First-principles data

crystal; symmetry; system; theory; remark; E_form [eV per atom]; measured
In2GaSb3; C2221; -; MACE-MPA-0 (machine-learned potential); -; -0.13; -
Zr6CN5; P-3m1; -; LAK; doubtful: it includes the strain energy of another functional's geometry; -1.71; -
PtIrSi; No. 216; -; PBEsol; -; -0.66; -
rock-salt MgSe; No. 225; -; PET-MAD-S 1.6 (machine-learned potential); -; -1.47; formation enthalpy -272 kJ/mol (NaCl type (B1), 298 K)
ordered In0.2Al0.8Sb; No. 160; -; r2SCAN+rVV10; doubtful: it includes the strain energy of another functional's geometry; -0.21; -
GaAlInP3; No. 156; ordering with P3m1 symmetry, 50% of pairs unlike; r2SCAN; -; -0.52; -
SnHf3O8; No. 71; -; PBEsol; -; -3.15; -
Pd3Ni3GeSi2; P-6; -; PET-OMat-S (machine-learned potential); -; -0.57; -
AgCo2Al3; P2/m; -; PET-OMat-S (machine-learned potential); -; -0.25; -
FeNbS4; No. 187; -; PET-OMat-S (machine-learned potential); doubtful: it includes the strain energy of another functional's geometry; -0.61; -
La3Si2N3O4; No. 71; -; MACE-MPA-0 (machine-learned potential); -; -2.32; -
ordered Si2.5Ge0.5C2; No. 44; -; PET-MAD-S 1.6 (machine-learned potential); -; -0.03; -
Mg2Zn3O5; Imm2; -; r2SCAN; -; -2.15; -
Sr2RuPbO6; No. 123; -; SevenNet-l3i5 (machine-learned potential); -; -1.64; -
Mg2CdZnS4; No. 121; -; PBEsol; doubtful: it includes the strain energy of another functional's geometry; -1.07; -
BaCdSi2; No. 38; -; PBEsol; -; -0.11; -
Pb2NbTiO6; No. 123; -; PBE; -; -2.15; -
VSi; Cmmm; -; LAK; doubtful: it includes the strain energy of another functional's geometry; -0.26; -
ZrTaTi2Si4; No. 65; -; optB88-vdW; -; -0.39; -
ordered Hf0.75Zr0.25O2; No. 25; -; PBE; doubtful: it includes the strain energy of another functional's geometry; -3.49; -
Ni3AgIn2; I4mm; -; PBEsol; -; 0.03; -
Mo2Co3Ni3; No. 47; -; MACE-MPA-0 (machine-learned potential); -; 0.02; -
InGa2Sb2As; No. 8; -; PET-MAD-S 1.6 (machine-learned potential); -; -0.27; -
CoAu; No. 166; -; AM05; -; 0.40; -